Computed values

With MS2, we obtain for the neutral point defect V_{Te} in rhombohedral InGaTe₂ in R-3m, #166 (28-atom supercell, referenced to the pure elements) (remark: doubtful: it includes the strain energy of another functional's geometry) a formation enthalpy of 2.05 eV.
With GGA-PBEsol, we obtain for the neutral point defect V_{Mg} (site 1 of 2) in rhombohedral Mg₂TaMoO₆ in R3, #146 (40-atom supercell, referenced to the pure elements) (remark: not the ground state) a formation enthalpy of 2.63 eV.